Simulation summary

Na4GaI5 (C2/m), (100) surface, 13.1 Å film | HISS | ionization energy 5.8 eV
MgCdZn2O4 (I-4m2), (100) surface, 4.4 Å thick layer | GGA-PBEsol | ionization energy 4.7 eV
HfZrSnS6, isolated sheet | GGA-PBEsol | ionization energy 6.6 eV
CdHg4Te5 (Imm2), (100) surface, 6.9 Å thick layer | GGA-PBEsol (remark: doubtful: the cells may differ in a second way, such as a distortion that only some of them made, so their differences needn't come from the stated change) | ionization energy 4.9 eV
Mg3SeTe2 (Cc), (010) surface, 13.3 Å thick layer | WC | ionization energy 5.7 eV
BaMgH4 (Cmcm), (110) surface, 3.9 Å thick layer | PBEsol+D3(BJ) | ionization energy 4.6 eV
tetragonal LiYF4, (001) surface, 13.3 Å thick layer | r²SCAN | ionization energy 9.2 eV
CoI3 (C2/m), isolated sheet, layer number N = 1 | r2SCAN+rVV10 | ionization energy 5.7 eV
Cs2PbSbH (P21/m), (010) surface, 7.0 Å thick layer | GGA-PBEsol | ionization energy 3.2 eV
CBiO3, sheet | HSE | ionization energy 5.9 eV
SnTeS4, neutral vacant tin site in a sheet, periodic cell with 36 atoms | HSE | ionization energy 6.6 eV
B-Ta2O5, (001) surface, 8.0 Å thick layer | GGA-PBEsol | ionization energy 8.4 eV
HfS2Cl2, iodine substituting for chlorine in a sheet, on 1 of 12 sublattice sites | r²SCAN | ionization energy 6.3 eV
BaCaSn (Pnma), (010) surface, 10.5 Å thick layer | MS1 | ionization energy 2.9 eV
Pb2CdSSe2 (I4mm), (100) surface, 8.4 Å thick layer | WC | ionization energy 4.8 eV
NbO2 (P21/c), (001) surface, 10.1 Å thick layer | HSE12s (remark: doubtful: this k-mesh is coarse for a metal) | ionization energy 5.3 eV
MgCd3SSe3 (Cm), (010) surface, 4.2 Å film | TASK | ionization energy 6.4 eV
Li3SbO4 (P2/c), (010) surface, 12.2 Å film | GGA-PBEsol | ionization energy 6.2 eV
ZrPt4S5Se5 (Cm), isolated sheet, layer number N = 1 | r2SCAN+D3(BJ)-ATM (remark: doubtful) | ionization energy 6.0 eV
Y2BiSbO8 (Cmmm), (010) surface, 3.6 Å thick layer | GGA-PBEsol | ionization energy 6.1 eV
In4AlAs2Sb3 (Imm2), (100) surface, 6.6 Å thick layer | LDA | ionization energy 4.7 eV
Mg3BN3 (P4/mmm), (110) surface, 6.5 Å thick layer | TPSS | ionization energy 3.8 eV
AlAsSiS (P3m1), isolated sheet, 3 ML | rVV10 (remark: doubtful) | ionization energy 5.8 eV
RhSbS3 (P21/m), isolated sheet, layer number N = 1 | rVV10 | ionization energy 5.4 eV